Calculated properties

Task: estimate the r²SCAN result for SrSiO3 (Pm-3m).
Answer: Si 3p orbital occupancy per atom 0.9, centroid of the occupied Si 3p PDOS (E_VBM = 0) -6.07 eV, O 2p orbital occupancy per atom 5.2 and centroid of the occupied O 2p PDOS (E_VBM = 0) -2.91 eV

Q: What does r²SCAN give for Cs3Rb2ReO6 (No. 12)?
A: The O 2p orbital occupancy per atom is 5.1 and the centroid of the occupied O 2p PDOS (E_VBM = 0) is -1.59 eV.

Task: estimate the r2SCAN+rVV10 result for FeNbMo2Se8 (No. 25).
Answer: Fe 3d orbital occupancy per atom 6.7, mean energy of the filled iron 3d states measured from the Fermi level -2.52 eV, Nb 4d orbital occupancy per atom 4.1, Mo 4d orbital occupancy per atom 5.2, mean energy of the filled molybdenum 4d states measured from the Fermi level -3.05 eV and Se 4p orbital occupancy per atom 4.2

Task: estimate the r²SCAN result for Hf10VSnSb4 (I422).
Answer: Sn 5p orbital occupancy per atom 3.1, mean energy of the filled tin 5p states measured from the Fermi level -3.32 eV, Sb 5s orbital occupancy per atom 1.4, mean energy of the filled antimony 5s states measured from the Fermi level -10.57 eV, Sb 5p orbital occupancy per atom 3.6 and mean energy of the filled antimony 5p states measured from the Fermi level -3.99 eV

Task: estimate the r²SCAN result for WNi2Rh3 (Cmmm).
Answer: W 5d orbital occupancy per atom 4.8, mean energy of the filled tungsten 5d states measured from the Fermi level -3.78 eV, Ni 3d orbital occupancy per atom 8.7, mean energy of the filled nickel 3d states measured from the Fermi level -2.09 eV, Rh 4d orbital occupancy per atom 8.3 and mean energy of the filled rhodium 4d states measured from the Fermi level -3.24 eV

Task: estimate the r²SCAN result for ZrV2Fe9 (No. 166).
Answer: Zr 4d orbital occupancy per atom 3.1, mean energy of the filled zirconium 4d states measured from the Fermi level -2.62 eV, V 3d orbital occupancy per atom 3.8, mean energy of the filled vanadium 3d states measured from the Fermi level -2.03 eV, Fe 3d orbital occupancy per atom 6.8 and mean energy of the filled iron 3d states measured from the Fermi level -2.72 eV

Task: estimate the r²SCAN result for LaScIrO6 (No. 163).
Answer: Ir 5d orbital occupancy per atom 6.0, centroid of the occupied Ir 5d PDOS (E_VBM = 0) -5.09 eV, O 2p orbital occupancy per atom 4.8 and centroid of the occupied O 2p PDOS (E_VBM = 0) -2.79 eV

Q: What does r²SCAN give for La2NiPd3As4 (No. 115)?
A: The La 5d orbital occupancy per atom is 2.1, the mean energy of the filled lanthanum 5d states measured from the Fermi level is -2.82 eV, the La 4f orbital occupancy per atom is 0.2, the mean energy of the filled lanthanum 4f states measured from the Fermi level is -1.95 eV, the Ni 3d orbital occupancy per atom is 8.9 and the mean energy of the filled nickel 3d states measured from the Fermi level is -1.53 eV.

Q: What does r2SCAN+rVV10 give for HgBHS (No. 160)?
A: The Hg 5d orbital occupancy per atom is 10, the centroid of the occupied Hg 5d PDOS (E_VBM = 0) is -6.89 eV, the B 2p orbital occupancy per atom is 2.2, the centroid of the occupied B 2p PDOS (E_VBM = 0) is -7.18 eV, the H 1s orbital occupancy per atom is 0.9 and the centroid of the occupied H 1s PDOS (E_VBM = 0) is -6.74 eV.

Q: What does r²SCAN give for Zr5Rh6In (No. 71)?
A: The In 5p orbital occupancy per atom is 2.4 and the mean energy of the filled indium 5p states measured from the Fermi level is -3.43 eV.

Q: What does r²SCAN give for Fe3GaAs (P-6m2)?
A: The As 4s orbital occupancy per atom is 1.7, the mean energy of the filled arsenic 4s states measured from the Fermi level is -11.75 eV, the As 4p orbital occupancy per atom is 3.9 and the mean energy of the filled arsenic 4p states measured from the Fermi level is -4.08 eV.

Task: estimate the r²SCAN result for V12Sn3As (No. 47).
Answer: As 4s orbital occupancy per atom 1.5, mean energy of the filled arsenic 4s states measured from the Fermi level -12.41 eV, As 4p orbital occupancy per atom 3.8 and mean energy of the filled arsenic 4p states measured from the Fermi level -4.73 eV

Task: estimate the r²SCAN result for BaRh12Si6 (No. 166).
Answer: Ba 5p orbital occupancy per atom 6.0, mean energy of the filled barium 5p states measured from the Fermi level -13.14 eV, Rh 4d orbital occupancy per atom 8.4, mean energy of the filled rhodium 4d states measured from the Fermi level -2.80 eV, Si 3p orbital occupancy per atom 2.6 and mean energy of the filled silicon 3p states measured from the Fermi level -4.39 eV

Q: What does r²SCAN give for Mg4Pt5Al (No. 123)?
A: The Pt 5d orbital occupancy per atom is 9.3, the mean energy of the filled platinum 5d states measured from the Fermi level is -3.60 eV, the Al 3p orbital occupancy per atom is 2.4 and the mean energy of the filled aluminum 3p states measured from the Fermi level is -5.09 eV.

Task: estimate the r²SCAN result for YAg2Si2 (No. 139).
Answer: Y 4d orbital occupancy per atom 2.2, mean energy of the filled yttrium 4d states measured from the Fermi level -2.82 eV, Ag 4d orbital occupancy per atom 9.7, mean energy of the filled silver 4d states measured from the Fermi level -5.86 eV, Si 3p orbital occupancy per atom 3.3 and mean energy of the filled silicon 3p states measured from the Fermi level -3.69 eV

Q: What does r2SCAN+U give for SrMn2(P2O7)2 (No. 2)?
A: The Mn 3d orbital occupancy per atom is 4.8, the centroid of the occupied Mn 3d PDOS (E_VBM = 0) is -3.59 eV, the P 3p orbital occupancy per atom is 1.1, the centroid of the occupied P 3p PDOS (E_VBM = 0) is -5.95 eV, the O 2p orbital occupancy per atom is 5.1 and the centroid of the occupied O 2p PDOS (E_VBM = 0) is -3.59 eV.